Simulation summary

formula & symmetry & functional & transverse speed of sound in a polycrystal [km/s] & elastic Debye temperature [K] \\
\hline
Mn$_{2}$Ge & P$\bar{6}$2m, no. 189 & r2SCAN & 2.998 & 411.3 \\